Compound	Symmetry	Method	Result
ZrTaTi2Si4	Pm	r²SCAN	formation enthalpy -0.75 eV/atom
orthorhombic Mg3HfTi2Ir3Ga3	#44	TM	enthalpy of mixing ΔH_mix from the F-43m end members MgTiIrGa and MgHfIrGa 0.261 meV/atom
tetragonal Ir3Ga2Al	#123	GGA-PBEsol	density of electronic states g(E) within roughly 0.2 eV on either side of the Fermi level 0.379 states/eV per atom; modulus of rigidity (Hill average) 74.14 GPa; E_VRH 202.0 GPa; c11 322.1 GPa; c12 202.7 GPa; c13 211.2 GPa
LaHf3	P-6m2	r²SCAN	theoretical density 11.23 g/cm³; mean nearest-neighbour (NN) spacing 3.134 Å; lattice parameter along the a axis 3.258 Å; lattice parameter c 10.85 Å; mean Hf-site bond distance (CN = 12) 3.245 Å